Formula	Case	Functional	Remark	Result
HfO2/SiO2 on Si(001)	O vacancy (charge 0; 0.9 Å into the amorphous SiO2 from the SiO2/HfO2 interface nearest the channel's upper face; nearest its centre are O at 2.4 Å, Hf at 2.5 Å and O at 2.5 Å) in a stack	PBEsol on HSE06 geometries	atoms' shifts narrowly missed their lab check; one small model of the interface; includes a wider rearrangement of the stack; its carriers may lie in a trap of the stack's own; atoms move off their sites; a lower structure may be missing	initial-state O 1s binding-energy shift caused by the defect (one atom 3.1 Å from the defect's centre, the 3rd highest in value of 3 sorts there) 0.01 eV; initial-state O 1s binding-energy shift caused by the defect (one atom 3.1 Å from the defect's centre, the 2nd highest in value of 3 sorts there) 0.10 eV; initial-state O 1s binding-energy shift caused by the defect (one atom 3.1 Å from the defect's centre, the highest in value of 3 sorts there) 0.16 eV; initial-state Hf 4f binding-energy shift caused by the defect (one atom 3.1 Å from the defect's centre) 0.00 eV; initial-state O 1s binding-energy shift caused by the defect (one atom 3.2 Å from the defect's centre, the 3rd highest in value of 3 sorts there) -0.20 eV; initial-state O 1s binding-energy shift caused by the defect (one atom 3.2 Å from the defect's centre, the 2nd highest in value of 3 sorts there) 0.17 eV
m-HfO2(010) between W(110) electrodes	O vacancy (4.4 Å into the monoclinic HfO2(010) from the electrode's outer plane; nearest its centre are O at 2.0 Å, Hf at 2.3 Å and Hf at 2.4 Å) in a stack	PBEsol on r2SCAN geometries	atoms' shifts narrowly missed their lab check; one small model of the interface; a lower structure may be missing	initial-state O 1s binding-energy shift caused by the defect (one atom 2.8 Å from the defect's centre, the lower in value of 2 sorts there) 0.17 eV; initial-state O 1s binding-energy shift caused by the defect (one atom 2.8 Å from the defect's centre, the higher in value of 2 sorts there) 0.28 eV; initial-state O 1s binding-energy shift caused by the defect (one atom 3.0 Å from the defect's centre, the lower in value of 2 sorts there) 0.05 eV; initial-state O 1s binding-energy shift caused by the defect (one atom 3.0 Å from the defect's centre, the higher in value of 2 sorts there) 0.16 eV; initial-state O 1s binding-energy shift caused by the defect (one atom 3.3 Å from the defect's centre, the lower in value of 2 sorts there) 0.01 eV; initial-state O 1s binding-energy shift caused by the defect (one atom 3.3 Å from the defect's centre, the higher in value of 2 sorts there) 0.11 eV
amorphous In3GaZn2O8 capped with amorphous Al2O3	O vacancy with added S (charge +6; 1.1 Å into the amorphous In3GaZn2O8 from the interface; nearest its centre are S at 0.0 Å, O at 1.5 Å and O at 1.5 Å) in a stack	PBEsol on HSE06 geometries	atoms' shifts narrowly missed their lab check; one small model of the interface; includes a wider rearrangement of the stack; an unsure alignment; atoms move off their sites; the passivant doesn't stay bonded at the defect	initial-state O 1s binding-energy shift caused by the defect (mean over 2 atoms 3.0 Å from the defect's centre) 1.48 eV; initial-state O 1s binding-energy shift caused by the defect (one atom 3.2 Å from the defect's centre) 1.26 eV; initial-state Al 2p binding-energy shift caused by the defect (one atom 3.2 Å from the defect's centre) 1.24 eV; initial-state In 3d binding-energy shift caused by the defect (one atom 3.2 Å from the defect's centre) 1.60 eV; initial-state O 1s binding-energy shift caused by the defect (one atom 3.4 Å from the defect's centre) 1.08 eV; initial-state Al 2p binding-energy shift caused by the defect (one atom 3.6 Å from the defect's centre) 1.61 eV
amorphous InGaZn4O7 capped with amorphous Al2O3	O vacancy (charge 0; 2.2 Å into the amorphous InGaZn4O7 from the interface; nearest its centre are Zn at 1.7 Å, Zn at 1.8 Å and Zn at 1.8 Å) in a stack	PBEsol on HSE06 geometries	atoms' shifts narrowly missed their lab check; one small model of the interface	initial-state O 1s binding-energy shift caused by the defect (one atom 3.5 Å from the defect's centre) 0.01 eV; initial-state Al 2p binding-energy shift caused by the defect (one atom 3.6 Å from the defect's centre) 0.03 eV; initial-state Zn 2p binding-energy shift caused by the defect (one atom 3.6 Å from the defect's centre) -0.02 eV